First-principles data

crystal	space group	case	theory	energy of adsorption of CO from the D4-corrected HSE06 hybrid functional [eV]
AlRhF6	P21/c	(011) surface	the study of adsorption in HSE06+D4 (starting from r²SCAN's structures)	-2.53